{"formula": "Cl substituting for Ni at the coincidence interface of Si-terminated NiSi2(111) with Ti-terminated TiN(111)", "case": "most stable site, one solute atom per 0.88 nm², matched at 7:12 surface cells, rotated by 10.9°, TiN strained by -2.8% and -2.8%", "xc": "DFT-r2SCAN", "remark": "an idealized interface, with no sites tried inside the TiN", "solute-to-nearest-Ti distance for the Cl solute [angstrom]": 2.29, "solute-to-nearest-Si distance for the Cl solute [angstrom]": 2.60, "Bader charge of the Cl solute [e]": -0.89, "Hirshfeld-partitioned magnetic moment of solute Cl [Bohr magnetons]": 0.00, "Voronoi volume of the Cl solute [Å³]": 15.8}